Relaxed structures from a DFT study of AlFI2 adsorbed on Al-terminated Ni2Al3(10-11)

They can include metastable forms and reference structures, such as a clean host or a free molecule. Learned potentials proposed many of the starting structures, and made any amorphous part.

A slab (Al61FI2Ni30), relaxed in rev-vdW-DF2 with the first 50 atoms held:
94
Lattice="11.7163 0 0 -5.5533 10.3166 0 0 0 27.5" pbc="T T F"
Al 5.361 1.13 6
Al 1.908 3.193 6
Al -1.546 5.256 6
Al 6.716 7.32 6
Al 3.262 9.383 6
Al 2.685 0.572 6.108
Al 8.154 1.882 6.054
Al -0.769 2.635 6.108
Al 4.7 3.946 6.054
Al 7.493 4.698 6.108
Al 1.246 6.009 6.054
Al 4.039 6.762 6.108
Al -2.208 8.072 6.054
Al 0.585 8.825 6.108
Al 6.055 10.136 6.054
Ni 9.837 0.777 7.418
Ni 6.383 2.841 7.418
Ni 2.929 4.904 7.418
Ni -0.524 6.967 7.418
Ni -3.978 9.031 7.418
Ni 7.162 0.221 7.528
Ni 3.708 2.284 7.528
Ni 0.254 4.348 7.528
Ni -3.2 6.411 7.528
Ni 5.063 8.474 7.528
Al 2.598 0.427 8.839
Al -0.856 2.49 8.839
Al 7.407 4.553 8.839
Al 3.953 6.617 8.839
Al 0.499 8.68 8.839
Al 5.391 1.179 8.892
Al 8.184 1.932 8.946
Al 1.937 3.243 8.892
Al 4.73 3.995 8.946
Al -1.517 5.306 8.892
Al 1.276 6.059 8.946
Al 6.746 7.369 8.892
Al -2.178 8.122 8.946
Al 3.292 9.433 8.892
Al 6.085 10.185 8.946
Ni 7.074 0.074 10.257
Ni 3.62 2.138 10.257
Ni 0.166 4.201 10.257
Ni -3.287 6.264 10.257
Ni 4.975 8.328 10.257
Ni 0.945 1.582 10.366
Ni 9.207 3.645 10.366
Ni 5.753 5.708 10.366
Ni 2.299 7.771 10.366
Ni -1.155 9.835 10.366
Al 8.1 1.805 11.629
Al 4.647 3.857 11.633
Al 1.206 5.926 11.635
Al -2.261 7.988 11.648
Al 6.007 10.057 11.64
Al 2.609 0.447 11.714
Al -0.85 2.511 11.705
Al 7.428 4.584 11.727
Al 3.968 6.649 11.733
Al 0.517 8.692 11.708
Al 5.415 1.212 11.754
Al 1.956 3.277 11.77
Al -1.478 5.344 11.76
Al 6.765 7.418 11.781
Al 3.308 9.489 11.752
Ni 9.893 0.875 13.242
Ni 0.828 1.399 13.21
Ni 6.424 2.897 13.208
Ni 9.068 3.453 13.229
Ni 5.644 5.522 13.188
Ni 2.191 7.553 13.248
Ni -1.251 9.655 13.189
Ni 2.971 4.967 13.258
Ni -0.478 7.054 13.252
Ni -3.929 9.114 13.253
Al 7.969 1.561 14.391
Al -0.722 2.757 14.442
Al 4.563 3.677 14.411
Al -1.672 5.295 14.443
Al 1.019 5.662 14.386
Al 3.307 9.338 14.431
Al 5.889 9.851 14.418
Al 2.707 0.597 14.48
Al 5.334 1.117 14.455
Al 1.928 3.146 14.476
Al 6.778 7.285 14.511
Al -2.335 7.865 14.45
Al 0.648 8.903 14.457
Al 7.427 4.635 14.578
Al 4.036 6.718 14.557
F 4.136 6.495 16.411
Al 5.892 6.914 16.863
I 6.694 4.286 17.274
I 5.792 8.231 19.006

A slab (Al61FI2Ni30), relaxed in rev-vdW-DF2 with the first 50 atoms held:
94
Lattice="11.7163 0 0 -5.5533 10.3166 0 0 0 27.5" pbc="T T F"
Al 5.361 1.13 6
Al 1.908 3.193 6
Al -1.546 5.256 6
Al 6.716 7.32 6
Al 3.262 9.383 6
Al 2.685 0.572 6.108
Al 8.154 1.882 6.054
Al -0.769 2.635 6.108
Al 4.7 3.946 6.054
Al 7.493 4.698 6.108
Al 1.246 6.009 6.054
Al 4.039 6.762 6.108
Al -2.208 8.072 6.054
Al 0.585 8.825 6.108
Al 6.055 10.136 6.054
Ni 9.837 0.777 7.418
Ni 6.383 2.841 7.418
Ni 2.929 4.904 7.418
Ni -0.524 6.967 7.418
Ni -3.978 9.031 7.418
Ni 7.162 0.221 7.528
Ni 3.708 2.284 7.528
Ni 0.254 4.348 7.528
Ni -3.2 6.411 7.528
Ni 5.063 8.474 7.528
Al 2.598 0.427 8.839
Al -0.856 2.49 8.839
Al 7.407 4.553 8.839
Al 3.953 6.617 8.839
Al 0.499 8.68 8.839
Al 5.391 1.179 8.892
Al 8.184 1.932 8.946
Al 1.937 3.243 8.892
Al 4.73 3.995 8.946
Al -1.517 5.306 8.892
Al 1.276 6.059 8.946
Al 6.746 7.369 8.892
Al -2.178 8.122 8.946
Al 3.292 9.433 8.892
Al 6.085 10.185 8.946
Ni 7.074 0.074 10.257
Ni 3.62 2.138 10.257
Ni 0.166 4.201 10.257
Ni -3.287 6.264 10.257
Ni 4.975 8.328 10.257
Ni 0.945 1.582 10.366
Ni 9.207 3.645 10.366
Ni 5.753 5.708 10.366
Ni 2.299 7.771 10.366
Ni -1.155 9.835 10.366
Al 8.106 1.798 11.639
Al 4.641 3.874 11.643
Al 6.021 10.051 11.645
Al 2.614 0.448 11.718
Al -0.836 2.521 11.717
Al 7.425 4.584 11.714
Al -1.487 5.358 11.732
Al 1.18 5.92 11.686
Al 3.96 6.635 11.71
Al -2.256 7.975 11.683
Al 0.519 8.713 11.745
Al 5.409 1.234 11.754
Al 1.967 3.286 11.769
Al 6.768 7.417 11.764
Al 3.333 9.473 11.753
Ni 0.832 1.404 13.202
Ni 9.086 3.442 13.193
Ni 5.649 5.525 13.188
Ni 2.204 7.598 13.175
Ni -1.262 9.666 13.199
Ni 9.911 0.863 13.26
Ni 6.424 2.945 13.255
Ni 2.939 5.018 13.313
Ni -0.475 7.05 13.263
Ni -3.889 9.095 13.299
Al 5.333 1.142 14.444
Al 7.963 1.565 14.396
Al 4.512 3.687 14.41
Al -1.558 5.253 14.381
Al 4.115 6.853 14.446
Al 3.273 9.366 14.441
Al 5.909 9.834 14.411
Al 2.719 0.663 14.47
Al -0.753 2.701 14.481
Al 1.835 3.226 14.461
Al 7.537 4.745 14.477
Al 6.784 7.267 14.454
Al 0.622 8.912 14.54
Al 1.122 5.888 14.633
Al -2.262 7.906 14.626
F 1.107 6.279 16.467
Al 0.668 8.03 16.902
I -2.025 7.919 17.414
I 1.973 8.515 19

A slab (Al61FI2Ni30), relaxed in rev-vdW-DF2 with the first 50 atoms held:
94
Lattice="11.7163 0 0 -5.5533 10.3166 0 0 0 27.5" pbc="T T F"
Al 5.361 1.13 6
Al 1.908 3.193 6
Al -1.546 5.256 6
Al 6.716 7.32 6
Al 3.262 9.383 6
Al 2.685 0.572 6.108
Al 8.154 1.882 6.054
Al -0.769 2.635 6.108
Al 4.7 3.946 6.054
Al 7.493 4.698 6.108
Al 1.246 6.009 6.054
Al 4.039 6.762 6.108
Al -2.208 8.072 6.054
Al 0.585 8.825 6.108
Al 6.055 10.136 6.054
Ni 9.837 0.777 7.418
Ni 6.383 2.841 7.418
Ni 2.929 4.904 7.418
Ni -0.524 6.967 7.418
Ni -3.978 9.031 7.418
Ni 7.162 0.221 7.528
Ni 3.708 2.284 7.528
Ni 0.254 4.348 7.528
Ni -3.2 6.411 7.528
Ni 5.063 8.474 7.528
Al 2.598 0.427 8.839
Al -0.856 2.49 8.839
Al 7.407 4.553 8.839
Al 3.953 6.617 8.839
Al 0.499 8.68 8.839
Al 5.391 1.179 8.892
Al 8.184 1.932 8.946
Al 1.937 3.243 8.892
Al 4.73 3.995 8.946
Al -1.517 5.306 8.892
Al 1.276 6.059 8.946
Al 6.746 7.369 8.892
Al -2.178 8.122 8.946
Al 3.292 9.433 8.892
Al 6.085 10.185 8.946
Ni 7.074 0.074 10.257
Ni 3.62 2.138 10.257
Ni 0.166 4.201 10.257
Ni -3.287 6.264 10.257
Ni 4.975 8.328 10.257
Ni 0.945 1.582 10.366
Ni 9.207 3.645 10.366
Ni 5.753 5.708 10.366
Ni 2.299 7.771 10.366
Ni -1.155 9.835 10.366
Al 8.103 1.816 11.633
Al 1.21 5.926 11.644
Al 2.616 0.454 11.719
Al 5.425 1.216 11.738
Al -0.853 2.511 11.706
Al 4.643 3.852 11.668
Al 7.429 4.587 11.727
Al 3.971 6.655 11.74
Al 6.781 7.424 11.738
Al -2.257 7.988 11.651
Al 0.517 8.692 11.708
Al 3.309 9.508 11.717
Al 5.999 10.049 11.674
Al 1.958 3.285 11.773
Al -1.483 5.34 11.777
Ni 9.909 0.878 13.247
Ni 0.839 1.404 13.199
Ni 6.423 2.916 13.201
Ni 9.075 3.462 13.248
Ni 5.64 5.532 13.182
Ni 2.19 7.561 13.241
Ni -1.252 9.653 13.184
Ni 3.005 4.967 13.307
Ni -0.478 7.056 13.278
Ni -3.946 9.133 13.262
Al 5.31 1.151 14.418
Al 7.965 1.563 14.384
Al 1.035 5.651 14.394
Al 6.712 7.322 14.406
Al -2.364 7.86 14.444
Al 0.663 8.94 14.442
Al 3.332 9.352 14.357
Al 2.707 0.576 14.497
Al -0.702 2.748 14.455
Al 1.991 3.126 14.473
Al -1.649 5.284 14.475
Al 4.652 3.76 14.574
Al 7.441 4.687 14.57
Al 4.024 6.754 14.58
Al 5.937 9.966 14.597
F 4.031 6.825 16.453
Al 5.789 7.416 16.878
I 6.127 4.089 17.05
I 11.386 0.049 17.308

A slab (Al61FI2Ni30), relaxed in rev-vdW-DF2 with the first 50 atoms held:
94
Lattice="11.7163 0 0 -5.5533 10.3166 0 0 0 27.5" pbc="T T F"
Al 5.361 1.13 6
Al 1.908 3.193 6
Al -1.546 5.256 6
Al 6.716 7.32 6
Al 3.262 9.383 6
Al 2.685 0.572 6.108
Al 8.154 1.882 6.054
Al -0.769 2.635 6.108
Al 4.7 3.946 6.054
Al 7.493 4.698 6.108
Al 1.246 6.009 6.054
Al 4.039 6.762 6.108
Al -2.208 8.072 6.054
Al 0.585 8.825 6.108
Al 6.055 10.136 6.054
Ni 9.837 0.777 7.418
Ni 6.383 2.841 7.418
Ni 2.929 4.904 7.418
Ni -0.524 6.967 7.418
Ni -3.978 9.031 7.418
Ni 7.162 0.221 7.528
Ni 3.708 2.284 7.528
Ni 0.254 4.348 7.528
Ni -3.2 6.411 7.528
Ni 5.063 8.474 7.528
Al 2.598 0.427 8.839
Al -0.856 2.49 8.839
Al 7.407 4.553 8.839
Al 3.953 6.617 8.839
Al 0.499 8.68 8.839
Al 5.391 1.179 8.892
Al 8.184 1.932 8.946
Al 1.937 3.243 8.892
Al 4.73 3.995 8.946
Al -1.517 5.306 8.892
Al 1.276 6.059 8.946
Al 6.746 7.369 8.892
Al -2.178 8.122 8.946
Al 3.292 9.433 8.892
Al 6.085 10.185 8.946
Ni 7.074 0.074 10.257
Ni 3.62 2.138 10.257
Ni 0.166 4.201 10.257
Ni -3.287 6.264 10.257
Ni 4.975 8.328 10.257
Ni 0.945 1.582 10.366
Ni 9.207 3.645 10.366
Ni 5.753 5.708 10.366
Ni 2.299 7.771 10.366
Ni -1.155 9.835 10.366
Al 8.105 1.8 11.641
Al 4.64 3.875 11.643
Al 6.021 10.049 11.643
Al 2.614 0.445 11.712
Al -0.837 2.518 11.713
Al 7.422 4.583 11.713
Al 1.179 5.921 11.683
Al 3.962 6.639 11.712
Al -2.253 7.972 11.683
Al 5.409 1.238 11.75
Al 1.968 3.284 11.761
Al -1.49 5.351 11.752
Al 6.768 7.416 11.761
Al 0.523 8.72 11.752
Al 3.334 9.476 11.75
Ni 0.836 1.399 13.197
Ni 9.09 3.449 13.196
Ni 5.644 5.526 13.197
Ni 2.196 7.598 13.188
Ni -1.259 9.662 13.188
Ni 9.91 0.867 13.256
Ni 6.428 2.947 13.256
Ni 2.95 5.006 13.28
Ni -0.475 7.051 13.287
Ni -3.898 9.097 13.281
Al 5.352 1.127 14.435
Al 7.974 1.582 14.404
Al 1.852 3.213 14.449
Al 4.513 3.678 14.411
Al -1.548 5.254 14.417
Al 6.76 7.28 14.449
Al 3.264 9.373 14.435
Al 5.908 9.844 14.411
Al 2.728 0.653 14.462
Al -0.74 2.708 14.473
Al 7.543 4.758 14.473
Al 4.09 6.838 14.462
Al 1.141 5.863 14.619
Al -2.287 7.911 14.619
Al 0.607 8.862 14.57
Al 0.442 8.585 17.083
I 1.438 6.049 17.381
I -2.262 8.258 17.382
F 0.953 9.439 18.427

A slab (Al61FI2Ni30), relaxed in rev-vdW-DF2 with the first 50 atoms held:
94
Lattice="11.7163 0 0 -5.5533 10.3166 0 0 0 27.5" pbc="T T F"
Al 5.361 1.13 6
Al 1.908 3.193 6
Al -1.546 5.256 6
Al 6.716 7.32 6
Al 3.262 9.383 6
Al 2.685 0.572 6.108
Al 8.154 1.882 6.054
Al -0.769 2.635 6.108
Al 4.7 3.946 6.054
Al 7.493 4.698 6.108
Al 1.246 6.009 6.054
Al 4.039 6.762 6.108
Al -2.208 8.072 6.054
Al 0.585 8.825 6.108
Al 6.055 10.136 6.054
Ni 9.837 0.777 7.418
Ni 6.383 2.841 7.418
Ni 2.929 4.904 7.418
Ni -0.524 6.967 7.418
Ni -3.978 9.031 7.418
Ni 7.162 0.221 7.528
Ni 3.708 2.284 7.528
Ni 0.254 4.348 7.528
Ni -3.2 6.411 7.528
Ni 5.063 8.474 7.528
Al 2.598 0.427 8.839
Al -0.856 2.49 8.839
Al 7.407 4.553 8.839
Al 3.953 6.617 8.839
Al 0.499 8.68 8.839
Al 5.391 1.179 8.892
Al 8.184 1.932 8.946
Al 1.937 3.243 8.892
Al 4.73 3.995 8.946
Al -1.517 5.306 8.892
Al 1.276 6.059 8.946
Al 6.746 7.369 8.892
Al -2.178 8.122 8.946
Al 3.292 9.433 8.892
Al 6.085 10.185 8.946
Ni 7.074 0.074 10.257
Ni 3.62 2.138 10.257
Ni 0.166 4.201 10.257
Ni -3.287 6.264 10.257
Ni 4.975 8.328 10.257
Ni 0.945 1.582 10.366
Ni 9.207 3.645 10.366
Ni 5.753 5.708 10.366
Ni 2.299 7.771 10.366
Ni -1.155 9.835 10.366
Al 4.648 3.852 11.649
Al 1.201 5.934 11.631
Al -2.264 7.981 11.649
Al 2.611 0.486 11.737
Al 5.417 1.223 11.732
Al 8.108 1.803 11.665
Al -0.862 2.479 11.743
Al 1.961 3.298 11.747
Al 7.453 4.593 11.737
Al -1.479 5.353 11.748
Al 3.956 6.636 11.696
Al 6.773 7.413 11.731
Al 0.513 8.692 11.696
Al 6.006 10.058 11.665
Al 3.316 9.475 11.817
Ni 5.674 5.54 13.129
Ni -1.267 9.684 13.13
Ni 0.814 1.391 13.245
Ni 6.405 2.919 13.21
Ni 9.1 3.438 13.246
Ni 2.163 7.542 13.227
Ni -3.92 9.085 13.207
Ni 3.006 5.006 13.261
Ni -0.469 7.085 13.265
Ni 9.91 0.896 13.592
Al 0.964 5.535 14.339
Al 5.159 1.207 14.4
Al -0.541 3.017 14.435
Al 2.123 3.078 14.411
Al -1.748 5.391 14.411
Al 4.176 6.875 14.421
Al 6.871 7.183 14.4
Al 0.63 9.012 14.413
Al 2.631 0.495 14.549
Al 7.793 1.55 14.467
Al 4.642 3.83 14.479
Al 7.452 4.62 14.546
Al -2.285 7.964 14.477
Al 3.212 9.285 14.512
Al 5.943 9.669 14.473
Al 10.008 1.063 16.07
F -0.789 2.605 16.254
I 7.911 1.829 17.446
I 6.126 9.903 17.451
